Simulation summary

Formula, Symmetry, System, Theory, Remark, Result
otherwise H-passivated (110) surface of Si, -, "band of the Si-H stretch of SiH bonded to Ge and two Si (one mode per cell) at the reacting site before the step SiH2Cl* → SiH* + HCl(g) (at two bonded surface atoms (Ge-SiH2Cl and Ge-H)), slab model with a cell area of 1.3 nm²", PBEsol, -, vibrational frequency in the harmonic approximation 2098 cm⁻¹
hydroxyl-terminated α-Al2O3(0001) (15.3 μ-OH/nm²), -, "band of the bend of OH bonded to two Al (the highest in wavenumber of 3 such; one mode per cell) at the reacting site before the step O-H* + SiMe2(NMe2)2 → O-SiMe2(NMe2)* + HNMe2, slab model with a cell area of 1.4 nm²", PBEsol, such values missed their lab check in r2SCAN+rVV10, vibrational frequency in the harmonic approximation 913 cm⁻¹
hydroxylated (-111) surface of monoclinic HfO2 with 2.3 terminal OH/nm² and 2.3 bridging OH/nm², -, "band of the skeletal bend at W bonded to five F and two O (mixed with the skeletal bend at Hf bonded to F and six O; the 3rd highest in wavenumber of 3 such; one mode per cell) at the reacting site after the step O-H* + WF6 → O-WF5* + HF, slab model with a cell area of 1.3 nm²", r2SCAN+rVV10, "such values missed their lab check in r2SCAN+rVV10; the product may have lower forms; less sure, as it couples to atoms that were held", vibrational frequency in the harmonic approximation 318 cm⁻¹; ν̃_harm with H replaced by ²H 317 cm⁻¹
"NH2/NH-terminated β-Si3N4(0001) (6.0 NH2 nm⁻², 6.0 NH nm⁻²)", -, "band of the symmetric N-H stretch of NH2 bonded to Si (one mode per cell) at the reacting site before the step N-HfCl3* + NH3 → N-HfCl2(NH2)* + HCl (earlier: HfCl4 binds at N-H and loses Cl as HCl), slab model with a cell area of 1.5 nm²", r2SCAN+rVV10, such values missed their lab check in r2SCAN+rVV10, vibrational frequency in the harmonic approximation 3549 cm⁻¹; anharmonic frequency (Morse estimate) 3392 cm⁻¹; ν̃_harm with H replaced by ²H 2568 cm⁻¹
amorphous SiO2 with 4.1 OH/nm², -, "band of the O-H stretch of hydrogen-bonded OH bonded to Si (the lower in wavenumber of 2 such; one mode per cell) at the reacting site before the step O-H* + SiMe2(NMe2)2 → O-SiMe(NMe2)2* + CH4, slab model with a cell area of 1.5 nm²", r2SCAN+rVV10, "such values missed their lab check in r2SCAN+rVV10; one small patch, and a learned potential made the glass", vibrational frequency in the harmonic approximation 3443 cm⁻¹; ν̃_harm with H replaced by ²H 2510 cm⁻¹
InGaZnO4, P2/m, "Al on Zn's site next to interstitial O, Ga and Zn ordered in rows, charge -1, C1 symmetry, local vibrational mode: the highest of 5 found about its light atoms", HSE06 at r2SCAN's lattice, "its lab check passed, but had no case like this; further local modes may be missing", "harmonic vibrational frequency (84-site supercell, single k-point) 942 cm⁻¹"
clean (0001) surface of ruthenium, -, "band of the symmetric Ru-F stretch of F bonded to three Ru (one mode per cell) at the reacting site before the step F* + H* → HF (earlier: HF dissociates at a bond to H), slab model with a cell area of 1.0 nm²", r2SCAN+rVV10, such values missed their lab check in r2SCAN+rVV10, vibrational frequency in the harmonic approximation 376 cm⁻¹; ν̃_harm with H replaced by ²H 376 cm⁻¹
gaseous MoHF2⁺, -, "triplet, cation of: difluorohydridomolybdenum", ωB97X-D3(BJ), -, "ω_1 (harmonic, 6 modes in ascending order) 78 cm⁻¹; ω_2 (harmonic, 6 modes in ascending order) 194 cm⁻¹; ω_3 (harmonic, 6 modes in ascending order) 636 cm⁻¹; ω_4 (harmonic, 6 modes in ascending order) 801 cm⁻¹; ω_5 (harmonic, 6 modes in ascending order) 838 cm⁻¹; ω_6 (harmonic, 6 modes in ascending order) 2066 cm⁻¹"
4H-carborundum, -, "nitrogen interstitial next to an oxygen interstitial, 4H polytype, charge +1, Cs symmetry, local vibrational mode: the highest of 5 found about its light atoms", r2SCAN, -, vibrational frequency in the harmonic approximation 1336 cm⁻¹; harmonic frequency ω with nitrogen-15 substituted for the defect's nitrogen-14 atom 1303 cm⁻¹; harmonic vibrational frequency with ¹⁸O substituted for ¹⁶O at the defect O atom 1333 cm⁻¹; harmonic frequency with ¹³C replacing one ¹²C atom 1.44 Å from the defect's N 1327 cm⁻¹
"AlN(0001), with NH2 on three in four of the top Al atoms and NH3 on the rest", -, "band of the antisymmetric deformation of NH3 bonded to Al (mixed with the scissor of NH2 bonded to Al; 7 modes per cell), 1.0 nm² cell", PBEsol, the slab has an unscreened polarization field, mean harmonic wavenumber weighted by IR intensity 1580 cm⁻¹
gaseous OsO2Cl⁺, -, "singlet, cation of: chlorodioxoosmium", ωB97X-D3(BJ), -, "ω_1 (harmonic, 6 modes in ascending order) 92 cm⁻¹; ω_2 (harmonic, 6 modes in ascending order) 179 cm⁻¹; ω_3 (harmonic, 6 modes in ascending order) 333 cm⁻¹; ω_4 (harmonic, 6 modes in ascending order) 523 cm⁻¹; ω_5 (harmonic, 6 modes in ascending order) 1074 cm⁻¹; ω_6 (harmonic, 6 modes in ascending order) 1155 cm⁻¹"